DFT results

Crystal & Space group & Case & Theory & Result \\
\hline
NbZrW$_2$C$_4$ & P2/m & on the lattice of HfZrW2C4 & DFT (PBEsol) & density of states within about 0.2 eV of the Fermi level 0.360 states/eV per atom; shear modulus (Hill average) 202.0 GPa; Young's modulus (Hill average) 495.7 GPa; Poisson's ratio (Hill average) 0.227; longitudinal speed of sound in a polycrystal 7.161 km/s; transverse speed of sound in a polycrystal 4.257 km/s \\
Cs$_2$KSnOF$_5$ & I4mm & - & HSE12 & calculated smallest direct gap 5.216 eV \\
Sn$_3$Ti$_2$SSe$_9$ & P3m1 & - & hybrid DFT (HSE06) & calculated band gap 0.61 eV \\
Ta$_3$TiW$_2$C$_3$ & P3m1 & - & MACE-MPA-0 (machine-learned potential) & lowest optical phonon at the zone centre (negative if imaginary) 41.86 cm⁻¹ \\